Computed values

## substitutional carbon (C_O) near the interface in an amorphous SiO2-on-InGaZnO4 stack, both layers amorphous, a-InGaZnO4 side of interface 2, d = 6.4 Å
r²SCAN results
remark: one site in one model; a metastable level in HSE06; the glass itself may hold the carrier; includes a wider rearrangement of the stack; an unsure charge correction; the same calculation in HSE06 missed its lab check
E(+3/+2) − E_V, with E_V of amorphous InGaZnO4: 1.14 eV

## C_O-F complex near the a-Al2O3/a-InGaZnO4 interface, a-InGaZnO4 side of interface 1, d = 1.2 Å
HISS results
remark: one site in one model; one charge is only metastable; the glass itself may hold the carrier; the defect moves or rebonds away from this site; includes a wider rearrangement of the stack; its depth differs with its charge; the same calculation in HSE06 missed its lab check
E(+1/0) − E_V, with E_V of amorphous InGaZnO4: 3.60 eV